Calculated properties

r2SCAN meta-GGA gives an O atom (bonded to 3 In and 1 Zn; 2.92 Å from the defect) at interstitial H (charge -1; as H on metal; nearest metals In at 1.8 Å, In at 2.1 Å, Zn at 2.9 Å, In at 3.4 Å and In at 3.5 Å) in InGaZnO₄ in a low-density amorphous state at 5.53 g/cm³ (remark: such values missed their lab check; a learned potential made the glass; usually not the lowest form at this charge) a ¹⁷O NMR quadrupolar coupling parameter C_Q of 1.05 MHz and a η (EFG) of 0.80.